Computed values

Compound	Case	Theory	Remark	Shortest Si-Re bond length between adsorbate and surface [Å]
SiH2Cl2 adsorbed on the bare (0001) facet of Re	undissociated, 0.95 molecules/nm²	vdW-DF2	partly dissociated, with a bond stretched by over 18%; at best metastable, as a reacted form is lower in r2SCAN+rVV10	2.51